Q: What does scalar-relativistic Hartree-Fock give for a pair of neutral Si and Ag atoms in vacuum (lowest-lying state found, central collision (b = 0), energy in the centre-of-mass frame) (remark: not checked against measurements)?
A: The distance of closest approach (at 1 eV) is 1.956 Å, the distance of closest approach (at 3 eV) is 1.782 Å, the distance of closest approach (at 10 eV) is 1.524 Å, the distance of closest approach (at 30 eV) is 1.269 Å, the distance of closest approach (at 100 eV) is 1.008 Å and the distance of closest approach (at 300 eV) is 0.781 Å.

Q: What does scalar-relativistic CCSD(T) give for a pair of neutral F and Y atoms in vacuum (lowest-lying state found, central collision (b = 0), energy in the centre-of-mass frame) (remark: not checked against measurements)?
A: The distance of closest approach (at 1000 eV) is 0.4469 Å and the distance of closest approach (at 3000 eV) is 0.2918 Å.

Task: estimate the scalar-relativistic MP2 result for an isolated pair of neutral Tc and Sb atoms (lowest electronic state found, head-on collision, by centre-of-mass energy) (remark: not checked against measurements).
Answer: distance of closest approach (at 1 eV) 1.964 Å, distance of closest approach (at 3 eV) 1.887 Å, distance of closest approach (at 10 eV) 1.725 Å and distance of closest approach (at 100 eV) 1.219 Å

Task: estimate the scalar-relativistic r2SCAN result for an isolated pair of neutral Ga and Ge atoms (lowest electronic state found, head-on collision, by centre-of-mass energy) (remark: not checked against measurements).
Answer: distance of closest approach (at 1 eV) 1.788 Å, distance of closest approach (at 3 eV) 1.681 Å, distance of closest approach (at 10 eV) 1.485 Å, distance of closest approach (at 30 eV) 1.258 Å, distance of closest approach (at 100 eV) 1.004 Å and distance of closest approach (at 300 eV) 0.797 Å